Simulation summary

Within optB88-vdW//r2SCAN+rVV10, Si3H8 adsorbed on amorphous SiO2 after drying, with exposed, strained Si and a free OH coverage of 1.4 per nm² (1.45 nm² supercell) (remark: not checked against measurements; one patch of a glass that a learned potential made; the slab has a lower form) is found to have a molecular ΔE_ads (negative for binding) of -0.78 eV.
Within DFT (r2SCAN), ZnO (space group P63mc) doped with 2.6×10²¹ cm⁻³ Zr (6.25% of the Zn sublattice) (neutral dopants arranged periodically, fixed undoped r2SCAN cell, without spin-orbit interaction) (remark: the same calculation in HSE06 missed its lab check) is found to have a Burstein–Moss shift ΔEBM (undoped host, rigid bands, same electron concentration) of 2.746 eV, a m*_opt (undoped host, rigid bands, same electron concentration) of 0.706 mₑ and an unscreened plasma frequency ħω_p (rigid-band model of the undoped host, same electron density) of 3.22 eV.
Within RPBE//rev-vdW-DF2, the reaction NbCp2* → Nb(cyclo[CCHCHCHCH])(Cp)* + H* on Si-terminated NbSi2(10-12) is found to have an intrinsic activation energy of the surface step, from the adsorbed reactant of 0.14 eV.
gaseous GeH2F (name: fluorogermyl radical) was studied in ωB97M-V//ωB97X-D3(BJ), where its Ge 4p contribution to the hole orbital after ionisation without geometry relaxation equals 60 %, its Ge 4s contribution to the hole orbital after ionisation without geometry relaxation equals 14 %, its H 1s contribution to the hole orbital after ionisation without geometry relaxation equals 14 %, its F 2p contribution to the hole orbital after ionisation without geometry relaxation equals 8 %, its proportion of the orbital vacated on vertical ionisation lying outside the occupied shells of the free atoms equals 5 % and its root-mean-square (RMS) radius of the orbital from which the electron is removed in vertical ionization equals 1.6 Å.
Within DFT (r2SCAN), an In atom (with a share of the trapped electrons; neighbours O at 2.11, 2.17 and 2.19 Å; nearest metal In at 2.91 Å; 3.69 Å from the defect) at interstitial H (charge -1; as a hydroxyl; nearest metals Zn at 2.5 Å, Ga at 2.5 Å, In at 2.8 Å, Zn at 2.8 Å and In at 3.0 Å) in a-In–Ga–Zn–O with cation ratio In:Ga:Zn = 2:2:1 (remark: not checked against measurements; a learned potential made the glass; metals trap two of the electrons, and in HSE06 such forms are almost never as stable as charge +1; without the cell's charged background, about 0.2 eV higher per unit of positive charge; with the core hole its sign may differ) is found to have an initial-state indium 1s core-electron binding energy minus its mean value in the film without defects of 0.45 eV and an initial-state In 1s core-level shift (CLS) from the same atom's binding energy in the pristine structure of 0.27 eV.
cyclo[CCCHCHCH] adsorbed on Si-terminated TaSi2(10-12) was studied in rev-vdW-DF2 (remark: this method missed its lab check; the surface itself rearranges), where its ΔEf [CH4(g)/H2(g) reference] equals 5.38 eV.
Within scalar-relativistic MP2, a pair of neutral He and Ni atoms in vacuum (most stable electronic state found, E = 0 for the dissociated atoms) (remark: not checked against measurements; less sure, as one determinant describes the pair poorly) is found to have an interaction potential at an internuclear distance of 1.2 Å of 2.841 eV, an interaction potential at an internuclear distance of 1.3 Å of 1.804 eV, an interaction potential at an internuclear distance of 1.8 Å of 0.332 eV, an interaction potential at an internuclear distance of 2 Å of 0.223 eV and an interaction potential at an internuclear distance of 2.2 Å of 0.141 eV.
Within r2SCAN-D4//ωB97X-D3(BJ), the gas-phase dissociative electron attachment e⁻ + NH2Br → NH2⁻ + Br (remark: not checked against measurements) is found to have a thermochemical onset at 0 K of 1.52 eV.
the first transition state in the aqueous cleavage of the In-O bond of In(OH)2(H2O)-OIn(OH)2(H2O) (a cluster model of In2O3) by HF2⁻ with NH4⁺ (3 further explicit waters, etchant at 1 mol/L, its parts already together, a path on which the metal first binds the new group; at this point: In-F forms) was studied in ωB97M-V/SMD//B3LYP-D4, where its In(central)–O(leaving) Wiberg index equals 0.40, its IAO net charge q(In) of the central atom equals 1.61 e, its leaving-oxygen IAO charge equals -0.90 e and its Wiberg bond order of the In–F bond being formed equals 0.10.
Within a mean-field microkinetic model on optB88-vdW//rev-vdW-DF2 (worse than guessing on published processes), thermal ALD of Al3Ta on Al-terminated Al3Ta(110) using Ta(CH3)3Cl2 followed by Al(N(CH3)2)3 and then H2 (doses: 10 Pa for 2 s then 100 Pa for 10 s then 100 Pa for 10 s, with 5 s purges) (remark: this model missed its lab check; growth from the precursor alone may be false; the model has no sink for the precursor's carbon, so any that stays limits growth; saturation is unsure, as dense layers rebuild the surface; self-limited growth, with solid AlN favoured) is found to have a net Al deposition per ALD cycle at 300 °C of 7.8 atoms/nm² and a net Ta deposition per ALD cycle at 300 °C of 2.6 atoms/nm².
free-standing pristine h-BN monolayer with one Zr adatom (at the site where it adsorbs) was studied in r2SCAN+rVV10, where its Bader charge of Zr equals 0.41 e, its atomic moment of zirconium by Hirshfeld analysis equals 3.11 μ_B, its total spin moment M_tot equals 4 μ_B, its minimum Zr–N separation equals 2.58 Å and its minimum Zr–B separation equals 2.60 Å.
carbon (C) [P63/mmc] (layered graphitic form, fully relaxed tensile deformation in the [0001] direction) was studied in r2SCAN+rVV10, where its bond length d of the most stretched C–C pair at a tensile strain of 0% equals 1.417 Å, its bond length d of the most stretched C–C pair at a tensile strain of 1% equals 1.417 Å, its bond length d of the most stretched C–C pair at a tensile strain of 2.5% equals 1.418 Å, its bond length d of the most stretched C–C pair at a tensile strain of 5% equals 1.418 Å, its bond length d of the most stretched C–C pair at a tensile strain of 7.5% equals 1.418 Å and its bond length d of the most stretched C–C pair at a tensile strain of 10% equals 1.418 Å.